DFT results

| formula | system | method | remark | result |
|---|---|---|---|---|
| Er-doped rutile TiO$_{2}$ with 1 Er replacing Ti and 1 interstitial H per 16 formula units | space group P1, fully optimized lattice, most stable atomic arrangement found | DD-PBE0 on r²SCAN+rVV10 geometries | not checked against measurements; the rutile cell can't hold a distortion that may lower it; 4f levels left out | calculated band gap 3.19 eV |
| an α-In2Se3-type monolayer of Al2SeTe2 (Se-Al-Te-Al-Te from the bottom) | the polar form is the one with its fourfold metal below, in the reversed form with its fourfold metal above, on the polar form's lattice | r²SCAN+rVV10 | not checked against measurements | calculated band gap 1.25 eV |
| polar orthorhombic (Pca21) Hf0.5Zr0.5O2 | (101) film at +2% biaxial strain, one quasi-random Hf16Zr16O64 cell, lowest unconstrained path found for polarization reversal in 32 formula units | HSE06 on r²SCAN+rVV10 geometries | - | calculated band gap (at the transition state) 5.81 eV |
| perovskite BaTiO$_{3}$/BaZrO$_{3}$ (110) superlattice | 2 and 2 cation planes in turn, stress-free, space group Pma2 | DD-PBE0 on r²SCAN+rVV10 geometries | not checked against measurements | calculated band gap 4.03 eV |
| tetragonal (P42/nmc) Hf$_{0.5}$Zr$_{0.5}$O$_{2}$ co-doped with 12.5 at.% Sc and 6.25 at.% W (cation basis) | stress-free, Hf$_{13}$Zr$_{13}$Sc$_{4}$W$_{2}$O$_{64}$ SQS supercell, one configuration | DFT-LDA | not checked against measurements; the tetragonal cell is distorted, and is tetragonal only on average | calculated band gap (counting any defect levels) 2.97 eV |
| polar orthorhombic (Pca21) HfO2 with Pr on 12.5% of the cation sites and compensating vacancies on 3.12% of the O sites | stress-free, one quasi-random Hf28Pr4O62 cell, uniform polarization reversal with oxygen crossing the cation planes, through Pbcm | HSE06 on r²SCAN+rVV10 geometries | the polar phase is strongly distorted; includes an atom's hop to another site; 4f levels left out | calculated band gap (at the transition state) 4.66 eV |
| ZrO$_{2}$:(Ba,Ta) in the polar Pca2₁ phase, on 6.25% and 12.5% of cation sites respectively | zero stress, single Zr$_{26}$Ta$_{4}$Ba$_{2}$O$_{64}$ SQS cell, homogeneous polarization switching with polar and spacer layers interchanged | HSE06 on r²SCAN+rVV10 geometries | - | calculated band gap (at the transition state) 4.85 eV |
| monoclinic P21/c ZrO$_{2}$ with 6.25% cation-site Lu doping and 1.56% of O sites vacant for charge compensation | polar-phase (001) in-plane lattice, ε$_{∥}$ = 0%, this phase in its lowest-energy epitaxial orientation, single quasirandom Zr$_{30}$Lu$_{2}$O$_{63}$ supercell | r²SCAN+rVV10 | not checked against measurements | calculated band gap (counting any defect levels) 3.96 eV |
| Hf$_{0.5}$Zr$_{0.5}$O$_{2}$:(Mg,Ta) in the polar Pca2₁ phase, on 6.25% and 12.5% of cation sites respectively | stress-free, Hf$_{13}$Zr$_{13}$Ta$_{4}$Mg$_{2}$O$_{64}$ SQS supercell, one configuration | HSE | not checked against measurements | calculated band gap (counting any defect levels) 5.16 eV |
| polar orthorhombic (Pca21) HfO2 with La on 6.25% of the cation sites and compensating vacancies on 1.56% of the O sites | clamped to the polar phase's (001) plane at -1% biaxial strain, in its own lowest orientation, one quasi-random Hf30La2O63 cell | r²SCAN | not checked against measurements | calculated band gap (counting any defect levels) 4.06 eV |
| monoclinic P21/c Hf$_{0.5}$Zr$_{0.5}$O$_{2}$ with 3.12% cation-site Zn doping and 1.56% of O sites vacant for charge compensation | polar-phase (111) in-plane lattice, ε$_{∥}$ = -2%, this phase in its lowest-energy epitaxial orientation, single quasirandom Zr$_{16}$Hf$_{15}$ZnO$_{63}$ supercell | GGA-PBEsol | not checked against measurements; the monoclinic phase is strongly distorted | calculated band gap (counting any defect levels) 3.82 eV |
| perovskite SrZrO3 with 2 Bi for Sr and 1 Sr vacancy in 8 formula units | lowest arrangement found, stress-free, space group Pm | HSE06 on r²SCAN+rVV10 geometries | not checked against measurements | calculated band gap 4.81 eV |